Simulation summary

crystal & system & functional & remark & result \\
\hline
Si-O bond breaking by H2O in the water-solvated Si(OSiH$_3$)$_2$Cl-OSiH$_3$ cluster model of SiO$_2$ & +3 explicit H2O, pure H2O, associative & PBE0-D3(BJ)/SMD//B3LYP-D4 & this method missed its lab check & G(reactant complex) − G(separated reactants) at 25 °C 26.6 kJ mol⁻¹; free energy of the Si–O bond-forming transition state TS1 relative to the isolated reactants at 25 °C 53.4 kJ mol⁻¹; free energy of intermediate 1 (adduct) at 25 °C with respect to the separated reactants 41.9 kJ mol⁻¹; G$_{rel}$ of the 2nd TS (H transfer, 25 °C, reference: reactants at infinite separation) 64.5 kJ mol⁻¹; ΔG of the second intermediate vs. separated reactants (adduct, 25 °C) 56.8 kJ mol⁻¹; free energy of adduct intermediate IM3 with respect to the isolated reactants at 25 °C 51.7 kJ mol⁻¹ \\
single Co adatom on the Ta(110) surface alloy with 25 at.% In in the outermost layer & - & transition-state theory on r2SCAN+rVV10 & not checked against measurements; functionals disagree on its spin; the added element's arrangement is assumed & site-to-site jump frequency per path along the easiest direction at 25 °C 3.1e-05 s⁻¹; site-to-site jump frequency per path along the easiest direction at 100 °C 0.084 s⁻¹; site-to-site jump frequency per path along the easiest direction at 250 °C 680 s⁻¹; site-to-site jump frequency per path along the easiest direction at 400 °C 100000 s⁻¹ \\